Calculated properties

marcasite-type osmium diphosphide
functional: r²SCAN-L
energy of formation: -0.5 eV/atom
experimental value: formation enthalpy = -33 kcal/mol, or -0.477 eV/atom (298 K)

defect chalcopyrite cadmium indium telluride (#82)
functional: r²SCAN+rVV10, corrected for spin-orbit coupling
energy of formation: -0.5 eV/atom

cassiterite (tin dioxide)
functional: rVV10
energy of formation: -1.8 eV/atom
experimental value: formation enthalpy = -577.63 kJ/mol (tetragonal, 298 K)

γ'-Bi<sub>2</sub>MoO<sub>6</sub>
functional: DFT-r2SCAN
energy of formation: -1.7 eV/atom

rock-salt barium telluride
functional: PBE+D3
energy of formation: -1.8 eV/atom
experimental value: formation enthalpy = -269.6 kJ/mol

Heusler Pd<sub>2</sub>SnZr
functional: vdW-DF-cx
energy of formation: -0.8 eV/atom

orthorhombic CdEuGeS<sub>4</sub> (#40)
functional: PBE+D3
energy of formation: -1.0 eV/atom

D8m Cr<sub>5</sub>Si<sub>3</sub>
functional: vdW-DF2
energy of formation: 0.0 eV/atom
experimental value: formation enthalpy = -64 kcal/mol, or -0.347 eV/atom (298 K)